MnSbSe$_2$I [No. 12] / r2SCAN+rVV10 / density ρ: 5.67 g/cm3 / ΔE vs. competing phases: -2 meV atom⁻¹ / E$_{coh}$ per atom: 3.22 eV atom⁻¹